First-principles data

* rock-salt ZnO in Fm-3m, +1% uniaxial strain along [001], other dimensions held: HSE lowest optical phonon at the zone centre (negative if imaginary) 200.7 cm⁻¹